DFT (PBEsol) gives orthorhombic Co₇Cu₃ (space group Amm2, #38) (-1% axial strain in the [010] direction) a density of states within about 0.2 eV of the Fermi level of 0.797 states/eV per atom, a spin polarisation near the Fermi level of -57.32 %, a largest spin moment on one atom of 1.645 μB, an energy relative to the unstrained cell of 1.014 meV/atom and a uniaxial stress, positive in tension of -3.110 GPa.
HSE06 hybrid DFT gives rhombohedral InGaZnO₄ (indium gallium zinc oxide) (space group R3m, #160) (+0.8% (0001) biaxial strain) a theoretical smallest direct gap of 2.776 eV. Experiment gives unstrained InGaZnO4 (R-3m) a band gap of 3.5 eV (single crystal).
HSE06 hybrid DFT gives trigonal AgBiS₂ (silver bismuth sulphide) (space group P3m1, #156) a theoretical band gap of 1.88 eV. When AgBiS2 (phase not stated) is measured, the band gap is 0.9 eV (reflectivity).
PET-MAD-S 1.6 (machine-learned potential) predicts that a sheet of InS has a lowest optical phonon at the zone centre (negative if imaginary) of 38.96 cm⁻¹.